Calculated properties

crystal; space group; case; method; remark; result
FeCo3Ni2; Cmmm; -; EAM (force field); -; lowest optical phonon frequency at Γ (imaginary shown as negative) 181.3 cm-1
rhombohedral Fe3Mn; R-3m; +2.4% uniaxial strain along [0001]; PBEsol; doubtful; elastic strain energy 6.149 meV atom⁻¹